Computed values

Task: estimate the DFT (PBEsol) result for Ti4O5 (space group I4/m).
Answer: density 5.10 g/cm³, energy above competing phases 39 meV/atom and states at Fermi level 0.39 per eV per atom

Q: What does DFT (r2SCAN) give for NaScZr2N4 (space group R-3m)?
A: The density is 5.07 g/cm³, the energy above competing phases is 1 meV/atom and the cohesive energy is 6.20 eV/atom.

Q: What does r2SCAN+rVV10 give for NaMg2HfZr2 (space group P-6m2)?
A: The density is 4.99 g/cm³, the energy above competing phases is 99 meV/atom, the cohesive energy is 3.82 eV/atom and the states at Fermi level is 0.70 per eV per atom.

Task: estimate the DFT (r2SCAN) result for Mg17Si12 (space group I-43m).
Answer: density 2.35 g/cm³, energy above competing phases 322 meV/atom, cohesive energy 2.79 eV/atom and states at Fermi level 0.38 per eV per atom

Q: What does r2SCAN+rVV10 give for MgZrS3 (space group C2/m)?
A: The density is 3.30 g/cm³, the energy above competing phases is 52 meV/atom and the cohesive energy is 5.10 eV/atom.

Task: estimate the DFT (r2SCAN) result for Sr3Ni2O6 (space group R-3c).
Answer: density 5.67 g/cm³, energy above competing phases 1 meV/atom and cohesive energy 5.09 eV/atom

Task: estimate the r2SCAN+rVV10 result for Hg2CdZnSe4 (space group I-4).
Answer: density 6.88 g/cm³, energy above competing phases 19 meV/atom and cohesive energy 2.41 eV/atom

Task: estimate the r2SCAN+rVV10 result for LiMgVO4 (space group Cmcm).
Answer: density 3.27 g/cm³, energy above competing phases -5 meV/atom and cohesive energy 5.59 eV/atom

In experiments on CuInSe2 (I-42d), the density is 5.77 g/cm³ (chalcopyrite) and the cohesive energy is 3.239 eV per atom (mass spectrometry).
Task: estimate the r2SCAN+rVV10 result for chalcopyrite copper indium selenide (space group I-42d).
Answer: density 5.77 g/cm³, energy above competing phases -33 meV/atom and cohesive energy 3.58 eV/atom

Task: estimate the DFT (r2SCAN) result for Re4TcC3 (space group P-6m2).
Answer: density 16.46 g/cm³, energy above competing phases 28 meV/atom, cohesive energy 7.46 eV/atom and states at Fermi level 0.25 per eV per atom

Q: What does DFT (r2SCAN) give for Ba3Si4Te (space group I4/mcm)?
A: The density is 4.08 g/cm³, the energy above competing phases is 52 meV/atom and the cohesive energy is 4.20 eV/atom.

Task: estimate the vdW-DF3-opt2 result for PdW18S35 (space group P3m1).
Answer: density 7.87 g/cm³ and energy above competing phases 24 meV/atom

Q: What does DFT (r2SCAN) give for Cd4Al6O13 (space group I-43m)?
A: The density is 4.18 g/cm³, the energy above competing phases is 34 meV/atom and the cohesive energy is 5.29 eV/atom.

Q: What does DFT (r2SCAN) give for Ti2PN (space group P6_3/mmc)?
A: The density is 4.81 g/cm³, the energy above competing phases is 58 meV/atom, the cohesive energy is 5.96 eV/atom and the states at Fermi level is 0.21 per eV per atom.

Task: estimate the DFT (r2SCAN) result for Ca3Pd15Bi2 (space group P6_3/mmc).
Answer: density 10.32 g/cm³, energy above competing phases 34 meV/atom, cohesive energy 4.03 eV/atom and states at Fermi level 0.47 per eV per atom

Q: What does DFT (r2SCAN) give for W3Ni4Pt2 (space group Immm)?
A: The density is 16.41 g/cm³, the energy above competing phases is 30 meV/atom, the cohesive energy is 6.13 eV/atom and the states at Fermi level is 0.58 per eV per atom.

Q: What does r2SCAN+U give for LiBa4NiW2O12 (space group C2/m)?
A: The density is 7.36 g/cm³ and the energy above competing phases is 26 meV/atom.

Q: What does DFT (r2SCAN) give for K3Cu2Au11 (space group C2/m)?
A: The density is 12.13 g/cm³, the energy above competing phases is 10 meV/atom, the cohesive energy is 3.23 eV/atom and the states at Fermi level is 0.26 per eV per atom.

Q: What does r2SCAN+D4 give for SiAs2Te4 (space group R-3m)?
A: The density is 6.07 g/cm³, the energy above competing phases is 124 meV/atom and the states at Fermi level is 0.03 per eV per atom.

Task: estimate the DFT (PBEsol) result for Sc3AsSe (space group P4/nmm).
Answer: density 4.95 g/cm³, energy above competing phases 30 meV/atom and states at Fermi level 0.74 per eV per atom

Q: What does r2SCAN+rVV10 give for Ga3GeTe2 (space group R3m)?
A: The density is 5.39 g/cm³, the energy above competing phases is 76 meV/atom, the cohesive energy is 3.24 eV/atom and the states at Fermi level is 0.24 per eV per atom.

Task: estimate the DFT (r2SCAN) result for ScMn2Fe4In2Sn4 (space group Cmmm).
Answer: density 7.89 g/cm³, cohesive energy 3.73 eV/atom and states at Fermi level 0.545 per eV per atom

Q: What does DFT (r2SCAN) give for HfTaV2ReOs (space group Cm)?
A: The density is 14.61 g/cm³, the energy above competing phases is 92 meV/atom, the cohesive energy is 6.97 eV/atom and the states at Fermi level is 0.68 per eV per atom.

Experimentally, SiC (moissanite, P63mc) has a density of 3.22 g/cm³ (single crystal). Experimentally, SiC (phase not stated) has a cohesive energy of 6.15 eV per atom.
Q: What does DFT (r2SCAN) give for 14H-SiC (space group P3m1)?
A: The density is 3.22 g/cm³, the energy above competing phases is -300 meV/atom and the cohesive energy is 6.44 eV/atom.

Task: estimate the DFT (r2SCAN) result for CoGa3 (space group P42/mnm).
Answer: density 7.28 g/cm³, energy above competing phases -31 meV/atom, cohesive energy 3.50 eV/atom and states at Fermi level 0.20 per eV per atom

Task: estimate the DFT (r2SCAN) result for CoNi3N (space group Pm-3m).
Answer: density 8.09 g/cm³, energy above competing phases 98 meV/atom, cohesive energy 4.61 eV/atom and states at Fermi level 0.97 per eV per atom

Task: estimate the DFT (r2SCAN) result for HfNbC2 (space group P6_3/mmc).
Answer: density 10.38 g/cm³, energy above competing phases 56 meV/atom, cohesive energy 7.83 eV/atom and states at Fermi level 0.57 per eV per atom

Task: estimate the DFT (r2SCAN) result for RuPd7 (space group P6_3/mmc).
Answer: density 11.70 g/cm³, cohesive energy 4.29 eV/atom and states at Fermi level 1.009 per eV per atom

Task: estimate the DFT (r2SCAN) result for Ti26Ta3Nb3N32 (space group R3m).
Answer: density 6.71 g/cm³, energy above competing phases 44 meV/atom and cohesive energy 6.76 eV/atom

Task: estimate the r2SCAN+U+rVV10 result for Ba4Fe6O12Se (space group I-43m).
Answer: density 4.02 g/cm³ and energy above competing phases 58 meV/atom

As measured, NiSi2 (Fm-3m) has a density of 4.83 g/cm³.
Q: What does DFT (r2SCAN) give for NiSi2 (space group Fm-3m)?
A: The density is 4.89 g/cm³, the cohesive energy is 5.01 eV/atom and the states at Fermi level is 0.268 per eV per atom.

Q: What does DFT (r2SCAN) give for Hf6C5H (space group C2/m) (treated as non-magnetic)?
A: The density is 12.53 g/cm³, the cohesive energy is 7.56 eV/atom and the states at Fermi level is 0.259 per eV per atom.